DFT results

We ran DFT-r2SCAN on the (001) face of RbHgBr<sub>3</sub> (C2/m) (10.2 Å thick film) and found that its theoretical band gap is 2.89 eV.